DFT results

SiGe3S4Se4 in P1 was studied in DFT-LDA, where its energy of mixing from GeSSe and SiSSe in the Pc structure equals -9.025 meV/atom.